DFT results

ordered InSe₀.₅S₀.₅ (Pmn2₁, orthorhombic), (100) surface, film thickness 6.1 Å
functional: DFT (PBE)
E_vac − E_CBM: 4.6 eV

O₂Si (I4₁/amd, tetragonal), (100) surface, film thickness 7.1 Å
functional: DFT (PBE)
E_vac − E_CBM: 2.9 eV
expt.: O2Si (amorphous): electron affinity 0.9 eV (300 K, approximate)

ordered Mg₀.₅Cd₀.₅Te (P3m1, trigonal), (112̄0) surface, film thickness 6.9 Å
functional: HSE06@PBE
E_vac − E_CBM: 3.2 eV

ordered Zr₀.₂₅Ti₀.₇₅O₂ (Cmmm, orthorhombic), (100) surface, film thickness 9.7 Å
functional: revPBE
E_vac − E_CBM: 5.5 eV